Formula	Space group	Theory	Result
orthorhombic Nb$_{3}$Ru$_{2}$Ta	Cmmm, no. 65	r²SCAN	product of resistivity and electron mean free path along the least favourable axis 19.7 ×10⁻¹⁶ Ω m²
monoclinic FLa$_{6}$N$_{5}$	C2/m, no. 12	r²SCAN	product of resistivity and electron mean free path along the least favourable axis 23.6 ×10⁻¹⁶ Ω m²
NpAl4	Imma	r²SCAN	product of resistivity and electron mean free path along the least favourable axis 43.2 ×10⁻¹⁶ Ω m²
monoclinic La$_{3}$P$_{4}$Sr	P2/c, no. 13	r2SCAN+rVV10	product of resistivity and electron mean free path along the least favourable axis 24.8 ×10⁻¹⁶ Ω m²
monoclinic Au$_{4}$Cu$_{3}$Mg$_{2}$	C2/m, no. 12	r²SCAN	product of resistivity and electron mean free path along the least favourable axis 12.1 ×10⁻¹⁶ Ω m²
rhombohedral Bi$_{2}$PSn$_{4}$	R$\bar{3}$m, no. 166	r2SCAN+rVV10	product of resistivity and electron mean free path along the least favourable axis 29.5 ×10⁻¹⁶ Ω m²
tetragonal Fe$_{2}$Ge$_{2}$La	I4/mmm, no. 139	r²SCAN	product of resistivity and electron mean free path along the least favourable axis 19.6 ×10⁻¹⁶ Ω m²; current spin polarisation P 58 %
orthorhombic Ba$_{2}$Se$_{5}$Te$_{2}$	Imma, no. 74	r2SCAN+rVV10	product of resistivity and electron mean free path along the least favourable axis 54.5 ×10⁻¹⁶ Ω m²